1. gaseous TiCpF3, name: (cyclopentadienyl)trifluorotitanium: ωB97M-V//ωB97X-D3(BJ) ΔE for cation relaxation from the neutral equilibrium structure -0.49 eV, E(anion, optimized) − E(anion, neutral geometry) -0.74 eV